DFT results

Compound & Space group & System & Theory & IP [eV] \\
\hline
wurtzite BP (10-10) & - & - & r²SCAN & 5.0 \\
BaLu2Se4 & Pnma & (100) surface & r²SCAN & 4.6 \\
AuCsPb3Rb2Sn (100) & #31 & - & r²SCAN+rVV10 & 1.7 \\
K3MoN3 (110) & #63 & - & r²SCAN & 3.0 \\
Br4KTl (001) & #88 & - & r²SCAN+rVV10 & 7.3 \\
O4TcTi (20-1) & #12 & - & r²SCAN & 6.4 \\
GaO8SbTi2 (111) & #14 & - & r²SCAN & 7.9 \\
As8Ca8LiNa7 (110) & #216 & - & r²SCAN & 3.6 \\
B3CsF12Mg (0001) & #148 & - & r²SCAN & 8.3 \\
N2STi2 (0001) & #164 & - & r²SCAN & 6.4 \\
chalcopyrite GeSb2Zn (110) & - & - & r²SCAN & 4.7 \\
ZrP2O5F4 & P21/m & (001) surface & r²SCAN+rVV10 & 8.3 \\
CaMgTe2 (10-14) & #166 & - & r²SCAN & 5.0 \\
SSeZn2 (320) & #33 & - & r²SCAN & 6.2 \\
FeInO3 (100) & #33 & - & r²SCAN & 5.4 \\
Ag2Hg2P4Sr3 (0001) & #164 & - & r²SCAN+rVV10 & 4.2 \\